Computed values

| crystal | symmetry | functional | result | expt. |
|---|---|---|---|---|
| Li2Eu2Te3 | R-3m | PBE | volumetric mass density 5.53 g/cm^3; signed distance to the hull of all other phases (positive above) 6 meV per atom; cohesive energy 3.46 eV atom⁻¹; DOS at the Fermi level 0.16 per eV per atom | - |
| La4Mn3O12 | R-3, No. 148 | r2SCAN | volumetric mass density 6.70 g/cm^3; cohesive energy 6.05 eV atom⁻¹ | - |
| copper(I) selenide | R-3m, No. 166 | r2SCAN+rVV10 | volumetric mass density 6.94 g/cm^3; cohesive energy 3.75 eV atom⁻¹ | Cu2Se (cubic C1, Fm-3m): density = 6.84 g/cm³; Cu2Se (phase not stated): cohesive energy = 3.34 eV per atom (heats of formation) |
| plumboselite (Pb3O2(SeO3)) | Cmc21, No. 36 | r2SCAN+rVV10 | volumetric mass density 7.51 g/cm^3; signed distance to the hull of all other phases (positive above) 65 meV per atom; cohesive energy 4.08 eV atom⁻¹ | density = 7.98 g/cm³ (orthorhombic, single crystal, calculated from X-ray cell) |
| VO | R-3m | r2SCAN+U | volumetric mass density 5.50 g/cm^3 | VO (Fm-3m): density = 5.76 g/cm³ (288 to 298 K) |
| MnFeSi | Pnma | r2SCAN | volumetric mass density 6.28 g/cm^3; signed distance to the hull of all other phases (positive above) -27 meV per atom; cohesive energy 4.54 eV atom⁻¹; DOS at the Fermi level 0.29 per eV per atom | - |
| M-type lutetium tantalate | - | r2SCAN+rVV10 | volumetric mass density 9.92 g/cm^3; cohesive energy 7.63 eV atom⁻¹ | LuTaO4 (phase not stated): density = 9.75 g/cm³ |
| GdY2H4 | R-3m, No. 166 | r2SCAN | volumetric mass density 5.36 g/cm^3; signed distance to the hull of all other phases (positive above) 19 meV per atom; cohesive energy 3.75 eV atom⁻¹; DOS at the Fermi level 0.30 per eV per atom | - |